At the transition-state theory on ωB97M-V//r²SCAN+rVV10 level, the reaction O-[C3H9Si]* + HfCp2Cl2 → O-Hf(C5H5)2Cl* + [C3H9Si]Cl (HfCp2Cl2 = dichlorobis(cyclopentadienyl)hafnium) at a full inhibitor layer of (dimethylamino)trimethylsilane (bound by SiMe3(NMe2) + H* → SiC3H9* + C2H7N; 2.8 per nm²) on amorphous SiO2 with 4.1×10¹⁴ OH/cm² (A = 1.45 nm², P = 10 Pa) (remark: not checked against measurements; a higher saddle may lie on the way; one patch of a glass that a learned potential made; the slab has a lower form; with estimated vibrations) shows a kB T² d ln k/dT for the reaction from the adsorbed state at 250 °C of 2.46 eV, a log10 k_fwd (k_fwd in s⁻¹, adsorbed reactant) at 250 °C of -13.1, a log10 of the backward rate constant (s⁻¹) at 250 °C of -5.0 and a log10 γ (γ = reaction probability per collision) at 250 °C of -24.5.